Calculations on Cd6S2Te3Se (P1) with EV93 yield a harmonic mean of the directional hole effective masses of 0.318 m₀.
Calculations on In₃GaP₃Sb (R3m, no. 160) (-3% [11̄00] uniaxial strain) with DFT-HSE06 yield a V/N of 26 Å3/atom.
With SevenNet-0 (machine-learned potential), we obtain for Sr₃Sc₂O₆ (I4/mmm, no. 139) (remark: without LO-TO splitting) a highest optical phonon frequency at Γ of 639 1/cm.
With rMS-RPBEl, we obtain for AgHgPSe₄ (Pc, no. 7) a harmonic mean of the directional hole effective masses of 0.722 m₀.
With GFN1-xTB (tight binding), we obtain for Ti₄WC₄ (I4/m, no. 87) a lowest optical phonon frequency at Γ (imaginary shown as negative) of 124.4 1/cm.
With LAK, we obtain for Ti₄NiPd (Cmmm, no. 65) a density of states within about 0.2 eV of the Fermi energy of 0.623 states/eV per atom.
Calculations on Cs₅AuI₄ (I4/mmm, no. 139) with r2SCAN+D3(BJ) yield a lowest optical phonon frequency at Γ (imaginary shown as negative) of 10.34 1/cm, a mean electronic dielectric constant ε_∞ of 2.819, a direction-averaged n(0) of 1.679 and a birefringence Δn (n_e − n_o) of -0.002.
Calculations on MgZn₃Te₃Se (Amm2, no. 38) with optB88-vdW yield a CBM effective mass of 0.08 m₀.